[r2SCAN] PaNiBN (P4/nmm): average interband contribution to Im(ε) in the 800–2500 nm range = 33